{"formula": "W₂Ru₃Ir₃", "sg": "Amm2", "xc": "PET-OMAD-S (machine-learned potential)", "polycrystalline shear modulus in the Voigt-Reuss-Hill approximation [GPa]": 178.4, "VRH Young's modulus [GPa]": 454.9, "Poisson's ratio νH in the Hill approximation": 0.275, "polycrystalline P-wave velocity [km s⁻¹]": 5.587, "transverse acoustic velocity vT in polycrystalline form [km s⁻¹]": 3.114, "θD^el [K]": 427.6}
{"formula": "Li₃HF₂", "sg": "C2/c", "xc": "PET-OMAD-S (machine-learned potential)", "polycrystalline shear modulus in the Voigt-Reuss-Hill approximation [GPa]": 54.45, "VRH Young's modulus [GPa]": 124.1, "highest phonon frequency at q = 0 for the cell used in the calculation [cm-1]": 1054, "enthalpy of mixing ΔH_mix from the Fm3̄m end members LiF and LiH [meV/atom]": 13.74, "Poisson's ratio νH in the Hill approximation": 0.139, "polycrystalline P-wave velocity [km s⁻¹]": 7.934}
{"formula": "KLi₂Bi", "sg": "Pmmn", "xc": "MACE-MPA-0+D3(BJ) (machine-learned potential)", "polycrystalline shear modulus in the Voigt-Reuss-Hill approximation [GPa]": 12.24, "VRH Young's modulus [GPa]": 30.34, "highest phonon frequency at q = 0 for the cell used in the calculation [cm-1]": 393.9, "Poisson's ratio νH in the Hill approximation": 0.239, "polycrystalline P-wave velocity [km s⁻¹]": 2.997, "transverse acoustic velocity vT in polycrystalline form [km s⁻¹]": 1.755}
{"formula": "MgCo3Mn6O16", "sg": "P3m1", "xc": "GGA-PBEsol", "remark": "not the ground state", "polycrystalline shear modulus in the Voigt-Reuss-Hill approximation [GPa]": 67.76, "VRH Young's modulus [GPa]": 179.8, "highest phonon frequency at q = 0 for the cell used in the calculation [cm-1]": 691.0, "largest local spin magnetic moment μ_spin [μ_B]": 2.517, "Poisson's ratio νH in the Hill approximation": 0.327, "polycrystalline P-wave velocity [km s⁻¹]": 7.212}